First-principles data

SnGe (F-43m), (110) face, 10.8 Å film, hydrogen-capped / GGA-PBEsol / distance between the film's outermost nuclei other than H 8.557 Å / shortest distance between two atoms other than H 2.622 Å
hexagonal-diamond germanium (P6_3/mmc), (11-20) face, 4.1 Å film, hydrogen-capped / GGA-PBE / distance between the film's outermost nuclei other than H 1.930 Å / shortest distance between two atoms other than H 2.450 Å